Computed values

compound; space group; case; method; result
trigonal Rb2OsF6; P-3m1; neutral Cu at an interstitial site, 27-atom simulation cell, with respect to the elemental phases; PBEsol; ΔEf 2.35 eV
Ta7Ir6; R-3m; W substituting for Ta (15-fold site), 1 in 28; r2SCAN; substitutional energy 1.01 eV